First-principles data

| Compound | System | Theory | Remark | ETS relative to the gas-phase reactant [eV] |
|---|---|---|---|---|
| reaction Rh(acac)3* → Rh(CH3C(O)CHC(CH2)O)(acac)2* + H* on Rh(111) precovered with 3.8 NH per nm² | 1.57 nm² cell, acac: acetylacetonate | RPBE//rev-vdW-DF2 | any barrier to entering the layer is left out | 3.09 |
| the reaction CO* → C* + O* on Mo(110) precovered with 8.9 C per nm² | 1.12 nm² cell | r2SCAN+rVV10//rev-vdW-DF2 | the same calculation in rev-vdW-DF2 missed its lab check on clean surfaces' barriers; the layer has a lower arrangement that the search missed; the surface itself rearranges; the layer rearranges into a higher form than its reference, and a lower one may exist; may include a further rebuilding of the surface; any barrier to entering the layer is left out | -1.65 |
| H-transfer step from adsorbed CH3CH(CH3)CH3 to the Ru(10-11) surface, CH3CH(CH3)CH3* → CH3C(CH3)CH3* + H* | - | RPBE//rev-vdW-DF2 | - | 1.25 |